Calculated properties

r2SCAN predicts that SrNi2P2 (I4/mmm) has a root-mean-square Fermi velocity of 5.12 10⁵ m/s.

r2SCAN predicts that Sr4AlSi7 (R3) has a root-mean-square Fermi velocity of 4.22 10⁵ m/s.

r2SCAN gives TaAl (P4/mmm) a root-mean-square Fermi velocity of 7.14 10⁵ m/s.

r2SCAN predicts that YPtIn (P-62m) has a root-mean-square Fermi velocity of 3.78 10⁵ m/s.

r2SCAN predicts that TaNbB4 (Pmmm) has a root-mean-square Fermi velocity of 8.79 10⁵ m/s.

r2SCAN gives Ba3Sr2Ge3 (P1) a root-mean-square Fermi velocity of 2.93 10⁵ m/s.

r2SCAN predicts that KPd6B2 (P-31m) has a root-mean-square Fermi velocity of 7.98 10⁵ m/s and a ratio of the middle to the lowest plasma frequency of 3.1.

r2SCAN predicts that Co3Ge4 (I4122) has a root-mean-square Fermi velocity of 3.66 10⁵ m/s.

r2SCAN predicts that Ti2Pd2In (P4/mbm) has a root-mean-square Fermi velocity of 3.24 10⁵ m/s.

r2SCAN gives cubic NaWO3 a root-mean-square Fermi velocity of 8.26 10⁵ m/s.

r2SCAN gives HfNiSb (Pnma) a root-mean-square Fermi velocity of 3.54 10⁵ m/s.

r2SCAN gives CaCu2 (Imma) a root-mean-square Fermi velocity of 7.18 10⁵ m/s and a difference between the highest and the lowest plasma frequency in r2SCAN of 1.05 eV.

r2SCAN gives BaNiS2 (P4/nmm) a root-mean-square Fermi velocity of 2.46 10⁵ m/s and a ratio of the middle to the lowest plasma frequency of 2.0.

r2SCAN gives ZrFeCo (Imma) a root-mean-square Fermi velocity of 3.06 10⁵ m/s and an excess of the majority spin's squared plasma frequency over the minority's of 3.3 eV².

r2SCAN predicts that Ta3Se2 (I4/mmm) has a root-mean-square Fermi velocity of 6.31 10⁵ m/s and a mean plasma frequency within the layers in r2SCAN of 5.12 eV.

r2SCAN gives Y5In2As (Ama2) a root-mean-square Fermi velocity of 1.38 10⁵ m/s.